DFT results

bare amorphous InGaZnO4, O atom (bonded to H and O, and to Zn of the surface; donating an H bond to O) of intact adsorbed H2O2, coverage 0.86 per nm² by r2SCAN ΔSCF on r2SCAN+rVV10 geometries (remark: not checked against measurements; one small patch, and a learned potential made the glass; at best metastable, as a reacted form is lower; less sure, as electrons probably drifted into a level that the hole pulls down) -> O 1s core-electron binding energy shift (ΔCEBE) from the O with bonded neighbours H and O in H2O2 vapour -1.38 eV, final-state (screening) part of the O 1s shift (relative to O bonded to H and O in gaseous H2O2) -2.48 eV
(101) surface of α-cristobalite SiO2 bearing 2.4 trimethylsiloxy and 2.4 OH groups per square nanometer, O atom (in OH; bonded to H, and to C of the surface; accepting an H bond from O, donating an H bond to O) of reacted H2O2 (split into CH4O (with CH3 from the slab, with no bond to the surface) and OH (on Si)), coverage 0.61 per nm² by HSE06 ΔSCF on r2SCAN+rVV10 geometries (remark: not checked against measurements; one of several forms of this termination; other products may be lower) -> O 1s core-electron binding energy shift (ΔCEBE) from the O with bonded neighbours H and O in H2O2 vapour -3.32 eV